Calculated properties

crystal  system  theory  remark  result
an As vacancy near the interface of HfO2 on Ga-terminated GaAs(001)  1.8 Å into the GaAs from interface 1, the upper cation-terminated (001) face of GaAs against HfO2, at a site bonded to 4 Ga  TASK  one site in one model; a metastable level in HSE06; the same calculation in HSE06 missed its lab check  defect transition level (+3/+2) above EV of GaAs 0.07 eV
As_Ga near the Al₂O₃/GaAs(001) interface with As termination of the GaAs  d = 2.5 Å from interface 2 into GaAs, bottom As-terminated (001) face of GaAs facing Al₂O₃, 4-fold As coordination  HSE06  one site in one model; a metastable level; this method missed its lab check  defect transition level (+2/+1) above EV of GaAs 0.12 eV; E_CBM(GaAs) − ε(+2/+1) 1.13 eV; +2/+1 CTL referenced to the VBM of amorphous Al₂O₃ 3.78 eV; E_CBM(a-Al₂O₃) − ε(+2/+1) 1.66 eV; defect transition level (+1/0) above EV of GaAs 0.12 eV; E_CBM(GaAs) − ε(+1/0) 1.13 eV